First-principles data

At the r2SCAN meta-GGA level, Ca2SnO4 [Pbam] (+3% biaxial strain in the (001) plane, other dimensions held) shows a softest optical mode frequency at q = 0 (negative if unstable) of 101.0 cm⁻¹.

According to r2SCAN+D3(BJ), Mg₂Si₂PSb₃ [C2] has a calculated electronic band gap of 1.09 eV.

At the r2SCAN meta-GGA level, Y2ScInN4 [Cmmm] (at 8 GPa) shows a V/N of 12.9 Å^3/atom.

At the DFT (PBEsol) level, LaYCu₂S₄ [P-3m1] (remark: doubtful: two programs disagree under PBEsol) shows an extraordinary minus ordinary refractive index of 0.226.

At the DFT (PBEsol) level, V₃N₂ [R-3c] shows a V/N of 9.6 Å^3/atom.

At the HSEsol level, NaInS₂ [R-3m] (in the NaInSe₂ lattice) shows a calculated smallest valence-to-conduction band gap at the same k-point of 2.459 eV.

According to DFT (PBEsol), PbCd₂SeTe₂ [Cm] (uniaxial strain ε = -0.75% along [010]) (remark: without LO-TO splitting) has a maximum zone-center phonon frequency (no LO-TO splitting) of 181 cm⁻¹.

According to PET-OMat-S (machine-learned potential), Co5IrNi3 [P31m] has an arithmetic mean of the Voigt and Reuss shear moduli of 98.77 GPa, a Hill-averaged Young's modulus of 246.2 GPa, a highest Γ-point phonon frequency of the simulation cell of 265.2 cm⁻¹, an energy relative to the composition-weighted average of Ir₂Ni and Co₂Ni in their P-3m1 forms of 9.227 meV/atom, a polycrystalline Poisson's ratio ν (Hill average) of 0.246 and an isotropic aggregate VP of 5.208 km/s.